At the PBEsol on r2SCAN geometries level, Re on Ru's site at the top of the slip by 1/3[-12-10] on (10-10) in hexagonal ruthenium (space group P6₃/mmc, No. 194) (remark: not checked against measurements; the reference site may not be converged) shows an E_seg at the site nearest the fault plane, negative for binding of -0.023 eV and a segregation energy at the lowest-energy site near the fault (negative = bound) of -0.068 eV.
According to HSE06 on r2SCAN geometries (VASP), V on Si's site at the quadruple Shockley stacking fault (4,4) on (0001) in hexagonal silicon carbide (space group P6₃mc, No. 186) (4H polytype, Zhdanov numbers counted towards the Si face, charge +1) (remark: not checked against measurements; uncertain by about 0.01 eV from the potential step across the fault) has an energy change on moving the guest from a bulk cubic site on its lower-energy side of the polar fault to the site nearest the fault plane (negative if bound) of 0.109 eV and an energy change on moving the guest from a bulk cubic site on its lower-energy side of the polar fault to the lowest-energy site near the fault (negative if bound) of 0.072 eV.
According to RPBE on r2SCAN geometries, Cl on Cu's site at the coherent twin boundary on (111) in cubic copper (space group Fm3̄m, No. 225) (remark: not checked against measurements) has an E_seg at the site nearest the fault plane, negative for binding of -0.048 eV and a segregation energy at the lowest-energy site near the fault (negative = bound) of -0.053 eV.